Computed values

DFT-r2SCAN run on orthorhombic CaPtAgAl₅ (space group Imm2) finished: volume-normalised absorption cross-section of a small spherical particle in water over 400–700 nm = 12 μm²/μm³, volume-normalised absorption cross-section of a small spherical particle in water over 700–1350 nm = 5.2 μm²/μm³
DFT-r2SCAN run on rhombohedral Mg₄Ag₃Au (space group R3̄m) finished: volume-normalised absorption cross-section of a small spherical particle in water over 400–700 nm = 10 μm²/μm³, volume-normalised absorption cross-section of a small spherical particle in water over 700–1350 nm = 2.9 μm²/μm³
DFT-r2SCAN run on rhombohedral Cu₂SF (space group R3̄m) finished: volume-normalised absorption cross-section of a small spherical particle in water over 400–700 nm = 20 μm²/μm³, volume-normalised absorption cross-section of a small spherical particle in water over 700–1350 nm = 28 μm²/μm³
DFT-r2SCAN run on Sr2Mg2In3 (space group Cmcm) finished: volume-normalised absorption cross-section of a small spherical particle in water over 400–700 nm = 18 μm²/μm³, volume-normalised absorption cross-section of a small spherical particle in water over 700–1350 nm = 7.1 μm²/μm³
DFT-r2SCAN run on tetragonal CoPt (space group P4/nmm) finished: volume-normalised absorption cross-section of a small spherical particle in water over 400–700 nm = 13 μm²/μm³, volume-normalised absorption cross-section of a small spherical particle in water over 700–1350 nm = 2.9 μm²/μm³
r²SCAN+rVV10 run on monoclinic CuPtTe₄ (space group P2/m) finished: volume-normalised absorption cross-section of a small spherical particle in water over 400–700 nm = 18 μm²/μm³, volume-normalised absorption cross-section of a small spherical particle in water over 700–1350 nm = 5.8 μm²/μm³
DFT-r2SCAN run on tetragonal Ru₂IrGa₃ (space group P4/mmm) finished: volume-normalised absorption cross-section of a small spherical particle in water over 400–700 nm = 16 μm²/μm³, volume-normalised absorption cross-section of a small spherical particle in water over 700–1350 nm = 11 μm²/μm³
DFT-r2SCAN run on cubic TiVWMn (space group F4̄3m) finished: volume-normalised absorption cross-section of a small spherical particle in water over 400–700 nm = 9.1 μm²/μm³, volume-normalised absorption cross-section of a small spherical particle in water over 700–1350 nm = 4.5 μm²/μm³